Computed values

r2SCAN gives La4ZnSi3 in Pmm2 a d ln μ/d ln V of the magnetic moment μ of 0.41 and a bulk modulus of 61.5 GPa.
r2SCAN predicts that Ba₃Bi₂RuO₉ in P1̄ has a hole effective mass at 17° from [101] of 0.39 m0, a hole effective mass at 27° from [111̄] of 0.43 m0 and an effective hole mass along a direction 5 degrees from the crystallographic b axis of 0.53 m0.
r2SCAN predicts that LaRhF6 in Fm-3m has a B0 of 84 GPa.
r2SCAN predicts that RbCu(CO₃)₂ in R3̄ has a net magnetization of 0.20 μ_B/atom.
r2SCAN shifted to the HSE06 gap predicts that SrYSi₄N₇ in P6₃mc has a long-wavelength index of refraction of 2.11, an electronic contribution to the dielectric constant of 4.45, a n(589 nm) of 2.16, an optical anisotropy Δn in the long-wavelength limit of 0.009, an optical birefringence at 589 nm of 0.012 and a constringence of 35.
r2SCAN+U predicts that Cu₆TaO₈ in F222 has an average Bader charge of Cu of 1.04 e, an average Bader charge of Ta of 3.05 e and an average Bader charge of O of -1.16 e.
r2SCAN + spin-orbit coupling predicts that KCaI₃ in Cmcm has an energy separation of the spin-split valence bands of 0.00 meV, a valence-band spin-splitting coefficient α of 0.00 eV Å, a conduction band spin-splitting energy of 0.00 meV and a spin-splitting coefficient αCB of 0.00 eV Å.
r2SCAN shifted to the HSE06 gap predicts that UO₂(HSO₄)₂ in P2₁/c has a long-wavelength index of refraction of 1.62, an electronic contribution to the dielectric constant of 2.61, a n(589 nm) of 1.63, an optical anisotropy Δn in the long-wavelength limit of 0.058, an optical birefringence at 589 nm of 0.056 and a constringence of 48.
r2SCAN predicts that CuBS₂ in I4̄2d has a Cu 3d electron count per atom (filled states) of 9.8, a normalized first moment of the occupied Cu 3d projected density of states about the VBM of -2.11 eV, a B 2p electron count per atom (filled states) of 2.3, a S 3p electron count per atom (filled states) of 4.5 and a normalized first moment of the occupied S 3p projected density of states about the VBM of -4.92 eV.
r2SCAN gives RbGeH₃ in P2₁/m an E_above_hull of 0.0 meV atom⁻¹, a cohesion energy of 2.52 eV per atom and a theoretical density of 2.83 g/cc.
r2SCAN predicts that BaMg2Si in P4/nmm has a volume per atom of 28.2 Å³/atom.
r2SCAN+U predicts that Sr₂DyCu₂GaO₇ in Ima2 has a Cu quadrupolar coupling constant CQ (absolute value) of 50.9 MHz, a highest NQR transition frequency for Cu of 25.5 MHz, an EFG tensor eigenvalue Vzz for Ga of -9.31 ×10²¹ V/m², an asymmetry parameter η of the Ga EFG tensor of 0.20, a Ga quadrupolar coupling constant CQ (absolute value) of 38.5 MHz and a highest NQR transition frequency for Ga of 19.4 MHz.